Calculated properties

compound & case & theory & remark & axial ⁹¹Zr hyperfine coupling b (A∥ = a + 2b) [MHz] \\
\hline
monoclinic O₂Zr & gallium at the zirconium position complexed with a fluorine interstitial (Ga_Zr–Fᵢ), charge -1, spin 1/2, about C1 symmetry, nucleus: Zr with 8 O at 2.05 to 2.36 Å, 2.22 Å from the atom with the most spin & DFT-HSE06 & this charge is never the stable one; the isotropic part lacks core polarization & 0.41 \\